Computed values

gaseous SiO(OH)⁻, singlet, anion of: hydroxooxosilicon
functional: ωB97X-D3(BJ)
center-to-ligand d_min(Si–O): 1.562 angstrom
longest Si(center)–O(ligand) distance: 1.725 angstrom
oxygen–silicon–oxygen angle: 108 degrees

gaseous Si(OMe)3(OtBu)
functional: PBE0-D3(BJ)
closest Si-O separation between the central atom and its ligands: 1.618 angstrom
upper end of the range of central Si to ligand O distances: 1.628 angstrom
intrinsic atomic orbital charge on the central Si: 1.81 e
net Bader charge on the Si center: 3.27 e

gaseous Si(OH)(OMe)3
functional: PBE0-D3(BJ)
closest Si-O separation between the central atom and its ligands: 1.623 angstrom
upper end of the range of central Si to ligand O distances: 1.632 angstrom
intrinsic atomic orbital charge on the central Si: 1.83 e
net Bader charge on the Si center: 3.27 e

gaseous Si(OMe)3(hfac), hfac: hexafluoroacetylacetonato
functional: PBE0-D3(BJ)
closest Si-O separation between the central atom and its ligands: 1.610 angstrom
upper end of the range of central Si to ligand O distances: 3.250 angstrom
intrinsic atomic orbital charge on the central Si: 1.83 e
net Bader charge on the Si center: 3.28 e

gaseous SiOF(OH)⁻, doublet, anion of: fluoro(hydroxo)oxosilicon
functional: ωB97X-D3(BJ)
center-to-ligand d_min(Si–O): 1.556 angstrom
longest Si(center)–O(ligand) distance: 1.701 angstrom
d(Si–F): 1.651 angstrom
θ_min(F–Si–O): 100 degrees
max. bond angle F-Si-O: 118 degrees
oxygen–silicon–oxygen angle: 115 degrees

gaseous Si(OH)(OMe)2⁻, singlet, anion of: hydroxodimethoxosilicon
functional: ωB97X-D3(BJ)
center-to-ligand d_min(Si–O): 1.729 angstrom
longest Si(center)–O(ligand) distance: 1.766 angstrom
smallest oxygen–silicon–oxygen angle: 93 degrees
maximum O–Si–O valence angle: 102 degrees

gaseous Si(OH)(OtBu)3
functional: PBE0-D3(BJ)
closest Si-O separation between the central atom and its ligands: 1.623 angstrom
upper end of the range of central Si to ligand O distances: 1.639 angstrom
intrinsic atomic orbital charge on the central Si: 1.78 e
net Bader charge on the Si center: 3.28 e